Simulation summary

crystal	space group	system	functional	remark	result
wurtzite LiCl (11-20)	-	13.7 Å thin film	PBE+D3(BJ)	doubtful: it includes the strain energy of another functional's geometry	surface energy σ 0.37 J/m2
In2GaSe2S	Cm	-	PBE+D3(BJ)	-	hole effective mass (harmonic mean over directions) 0.161 m_e
TiReSi (10-10)	P-62m	19.5 Å thin film	DFT (PBE)	-	mean density of states in a window of roughly ±0.2 eV centred on EF 0.466 states/eV per atom
Al5InPAs5	Pm	-	r2SCAN meta-GGA	-	me* 0.32 m_e
Pb3Si2C3	P3m1	sheet, 2 layers	rev-vdW-DF2	-	average nearest-neighbor distance 2.050 Å; vertical height h between the lowest and highest atoms 27.56 Å; average layer-to-layer distance 15.49 Å
SnSiO4	C2	-	SevenNet-l3i5+D3(BJ) (machine-learned potential)	-	B0 19 GPa
NiAg	P4/mmm	-	PET-OMat-S (machine-learned potential)	-	ΔE_mix vs. Fm-3m Ni and Fm-3m Ag 281.4 meV per atom
Hf2ZrSnO8	Cm	-	optB88-vdW	-	ΔH_mix relative to HfZrO4 (C2/m) and HfSnO4 (C2/m) 3.192 meV per atom